DFT results

Cd₄CsAs₃ [P4/mmm] by HSE06 hybrid DFT → calculated band gap E_g 0.84 eV